Simulation summary

Formula; Symmetry; Theory; Result
Ni3RhTe8; C2/m; r²SCAN+rVV10; states at the Fermi level 0.42 per eV per atom
Rb2BaH4; I-42d; r2SCAN meta-GGA; "electron density of states mass 2.4 m_e; effective density of conduction states at 300 K 9.3e+19 per cm³; distance to the next conduction band 0.55 eV; hole mass 2.9 m_e; hole density of states mass 5.1 m_e; effective density of valence states at 300 K 2.9e+20 per cm³"
monoclinic Tl₃Y₂CrS₆; C2/m; r²SCAN shifted to the HSE06 gap; "computed onset above band gap 0.51 eV; onset of direct absorption at 10 per μm 2.85 eV; direct absorption at 589 nm 2.0 per μm; efficiency of an ideal solar cell 0.5 μm thick by direct absorption 19.0 %"
Y6Rh5Ga; Immm; r2SCAN meta-GGA; "absorption of a small sphere in water (400 to 700 nm) 23 μm²/μm³; absorption of a small sphere in water (700 to 1350 nm) 6.3 μm²/μm³"